Simulation summary

* TbPdC₂ [Amm2]: DFT-r2SCAN E_f -0.3 eV/atom